VNi₂PO₇ (space group Cm, no. 8), neutral v_O (site 1 of 5), 33-atom supercell by r2SCAN (remark: doubtful) → theoretical widest gap in the density of states around EF 0.753 eV, theoretical HOMO-LUMO energy gap ΔEHL 0.164 eV
CrCuBaTe₃ (space group P2₁/m, no. 11), neutral V_Te (next to 1 Cr and 3 Cu), 24-atom supercell by HSE06 → theoretical widest gap in the density of states around EF 0.584 eV, theoretical HOMO-LUMO energy gap ΔEHL 0.584 eV, total spin magnetic moment of the cell 12 Bohr magnetons, maximum local spin moment 3.623 Bohr magnetons